[LDA] Zr₂Si (I4/mcm), Re_Si center, 12.5% Re: density of states within about 0.4 eV of the Fermi level = 0.802 states/eV per atom
[r²SCAN] PtMo₂Ti₃ (P4/mmm), V_Ti⁰ center (next to 4 Mo, 4 Pt and 6 Ti), 24-atom cell: density of states within about 0.4 eV of the Fermi level = 1.016 states/eV per atom
[HSE06] Mg2Au3Ag3 (Immm), Ni substituting for Au (14-fold site), 1 in 12: density of states within about 0.4 eV of the Fermi level = 0.248 states/eV per atom
[HSE06] Os₄NdP₁₂ (Im3̄): density of states within about 0.4 eV of the Fermi level = 0.264 states/eV per atom, spin polarisation near the Fermi level = -0.87 %, largest spin moment on one atom = 2.884 μB